Computed values

DFT-r2SCAN gives Cu4 Mg3 [I4/mmm] an ε2^inter(3 eV) of 6.3 and an ε2^inter(5 eV) of 3.6. DFT-r2SCAN predicts that Cu3 Sr3 Zn1 [Cmcm] has a Sr 4d PDOS at EF (states/eV/Sr atom) of 0.55, a Cu 3d PDOS at EF (states/eV/Cu atom) of 0.054 and a Zn 3d PDOS at EF (states/eV/Zn atom) of 0.006. r2SCAN+U predicts that F4 Fe1 Mg1 [Cmmm] has an asymptotic Curie temperature of 4.7 K. DFT-r2SCAN gives B1 C4 K1 O8 [Cmcm] an average electron effective mass of 11.00 m0. DFT-r2SCAN predicts that Sr2Rh [Fm-3m] has an abs. cross section per particle volume (small sphere in water, 400–700 nm) of 27 μm²/μm³ and an abs. cross section per particle volume (small sphere in water, 700–1350 nm) of 3.5 μm²/μm³. DFT-r2SCAN gives La3 Ni8 Zn1 [R3m] a lightness (L*) of 79, an a* of 0.00, a CIELAB b* of 2 and a CIELAB chroma of 2. DFT-r2SCAN gives Sc2ZrInN [P4/mmm] an ε2^inter(0.5 eV) of 5.5, an ε2^inter(0.75 eV) of 3.1, an ε2^inter(1 eV) of 12, an ε2^inter(1.25 eV) of 13, an ε2^inter(1.5 eV) of 11 and an ε2^inter(2 eV) of 27. r2SCAN+rVV10 predicts that In2 Se2 Sr1 Te2 [Cccm] has a ⟨q_Bader⟩(Sr) of 1.54 e, a ⟨q_Bader⟩(In) of 0.98 e, a ⟨q_Bader⟩(Te) of -0.81 e and a ⟨q_Bader⟩(Se) of -0.94 e. r2SCAN+rVV10 predicts that C9H16ClNO5 [P-1] has an electron mass in a direction 10° away from the perpendicular to the b–c plane of 1.3 m0 and an effective electron mass along a direction 5° from [010] of 4.1 m0. DFT-r2SCAN predicts that Mg2 Sc1 [I41/amd] has a principal EFG component Vzz at the Sc site of 0.92 ×10²¹ V/m², a scandium electric field gradient (EFG) asymmetry parameter of 0.39, an abs(CQ) for Sc of 4.87 MHz and a maximum scandium nuclear quadrupole resonance (NQR) frequency of 1.03 MHz. DFT-r2SCAN predicts that CsH2PO2 [Pnma] has an elastic constant C11 of 14.7 GPa, an elastic constant C12 of 13.0 GPa, an elastic constant C13 of 5.5 GPa, an elastic constant C22 of 30.9 GPa, an elastic constant C23 of 7.8 GPa and an elastic constant C33 of 16.7 GPa. DFT-r2SCAN gives Au1 Fe1 Ni2 [I4/mmm] an E_form of 0.00 eV per atom. DFT-r2SCAN gives NaCaDyF6 [P3] a ⟨q_Bader⟩(Na) of 0.91 e, a ⟨q_Bader⟩(Ca) of 1.69 e, a ⟨q_Bader⟩(Dy) of 2.37 e and a ⟨q_Bader⟩(F) of -0.83 e. r2SCAN+rVV10 predicts that Br4 Eu1 K2 [Pbam] has a volume per atom of 35.1 A^3/atom. r2SCAN+rVV10 shifted to the HSE06 gap predicts that Ag1 Br2 Cs4 I1 [P2/m] has a calculated optical absorption onset relative to Eg of 0.11 eV, an absorption threshold for vertical transitions at α = 10 μm⁻¹ of 2.72 eV, a direct optical absorption coefficient α at λ = 589 nm of 0.00 per μm and an ideal solar cell efficiency η (thickness L = 0.5 μm, direct absorption) of 9.1 %. DFT-r2SCAN predicts that ordered Sn0.5Ge0.5S [Pmm2] has an ε2^inter(3 eV) of 19 and an ε2^inter(5 eV) of 9.2. DFT-r2SCAN gives La3 Si2 Zn1 [Pnma] an elastic constant C11 of 115 GPa, an elastic constant C12 of 35.4 GPa, an elastic constant C13 of 38.8 GPa, an elastic constant C22 of 111 GPa, an elastic constant C23 of 27.6 GPa and an elastic constant C33 of 62.3 GPa. r2SCAN+rVV10 predicts that Rb2SrBr4 [Pbam] has a hole effective mass along b of 1.8 m0, a mh* along c of 2.6 m0 and an effective hole mass parallel to a of 4.7 m0. r2SCAN+rVV10 gives As1 Pd1 Se3 [P21/m] an optical dielectric constant (real part, 633 nm) of 5.6 and an imaginary part of the dielectric function at 633 nm of 26. r2SCAN+rVV10 gives Y2AtBr2 [C2/m] an E_form of -1.52 eV per atom. r2SCAN shifted to the HSE06 gap with spin–orbit coupling predicts that Be2 F5 Tl1 [C2/c] has an absorption threshold for vertical transitions at α = 1 μm⁻¹ of 6.39 eV, a calculated optical absorption onset relative to Eg of 0.65 eV, an absorption threshold for vertical transitions at α = 10 μm⁻¹ of 6.40 eV, a direct optical absorption coefficient α at λ = 589 nm of 0.00 per μm and an ideal solar cell efficiency η (thickness L = 0.5 μm, direct absorption) of 0.0 %. DFT-r2SCAN gives Ag1 Ge1 Yb1 [P-62m] an optical dielectric constant (real part, 633 nm) of 7.3 and an imaginary part of the dielectric function at 633 nm of 15. DFT-r2SCAN predicts that Ba1 S3 V1 [Cc] has a valence band effective density of states Nv at 300 K of 1.9e+20 per cm³, a valence-band separation Ev1 − Ev2 within the VBM spin channel of 0.00 eV and a splitting between the highest spin-up and highest spin-down valence states of 0.76 eV. DFT-r2SCAN predicts that K3Pr2PmO6 [C2/m] has a 3p orbital population per K atom (occupied states) of 6.0, a VBM-referenced center of mass of the occupied K 3p partial DOS of -12.19 eV, a 5d orbital population per Pr atom (occupied states) of 1.3, a VBM-referenced center of mass of the occupied Pr 5d partial DOS of -1.41 eV, a 5d orbital population per Pm atom (occupied states) of 1.3 and a VBM-referenced center of mass of the occupied Pm 5d partial DOS of -1.40 eV. r2SCAN+U predicts that O16 Pu3 Sr1 V4 [P-4m2] has a volume per atom of 14.3 A^3/atom. DFT-r2SCAN predicts that Pd6AuZn2 [P42/mnm] has an ε2^inter(3 eV) of 11 and an ε2^inter(5 eV) of 5.5. r2SCAN shifted to the HSE06 gap predicts that Al1 Cs1 F6 Rb2 [R-3m] has a long-wavelength refractive index of 1.41, an ε_inf of 1.99, a refractive index at a wavelength of 589 nm of 1.42, a Δn(λ → ∞) of 0.002, a Δn at 589 nm of 0.002 and an Abbe's number of 100. r2SCAN+rVV10 shifted to the HSE06 gap gives H1 P1 Se3 Tl1 [C2/m] a refractive index along the b axis at 589 nm of 2.86, a real part of the refractive index at 589 nm with the electric field 21° off the a axis of 3.03 and a refractive index at 38° from [001] at a wavelength of 589 nm of 3.17. r2SCAN+rVV10 gives Pd1 Sb1 Sr1 [P-6m2] a mean Bader atomic volume of strontium of 19.7 Å^3, a mean Bader atomic volume of palladium of 27.4 Å^3 and a mean Bader atomic volume of antimony of 33.2 Å^3. r2SCAN+rVV10 predicts that As2 O1 S1 Sr5 [P4/mmm] has a bulk modulus K of 51 GPa. r2SCAN+U+rVV10 predicts that Na2GaTiCl6 [P1] has a valence band effective density of states Nv at 300 K of 5.1e+19 per cm³, a valence-band separation Ev1 − Ev2 within the VBM spin channel of 0.94 eV and a splitting between the highest spin-up and highest spin-down valence states of 0.68 eV. r2SCAN+rVV10 shifted to the HSE06 gap gives CmPoBr [P4/nmm] a long-wavelength refractive index of 3.20, an ε_inf of 10.2, a refractive index at a wavelength of 589 nm of 3.82, a Δn(λ → ∞) of 0.190, a Δn at 589 nm of 0.378 and an absorption threshold for vertical transitions at α = 1 μm⁻¹ of 1.06 eV.